Simulation summary

MnCoC2 (Amm2), at 6 GPa / r2SCAN meta-GGA / density of states within about 0.4 eV of the Fermi level 0.431 states/eV per atom / shear modulus (Hill average) 80.66 GPa / Young's modulus (Hill average) 221.2 GPa / Poisson's ratio (Hill average) 0.372 / longitudinal speed of sound in a polycrystal 7.786 km/s / transverse speed of sound in a polycrystal 3.520 km/s
U₂O₂Cl₅ (Cmmm, no. 65) / LDA+U / net magnetic moment 0.3 μB per atom